{"formula": "monoclinic HfO2", "case": "Nb_Hf-Sn_Hf complex, charge -2, spin 1/2, about C1 symmetry, nucleus: Hf with 7 O at 2.04 to 2.25 Å, 3.54 Å from the atom with the most spin", "xc": "PBEsol on HSE06 geometries", "net spin on the atom (in its Voronoi cell) [electrons]": 0.004}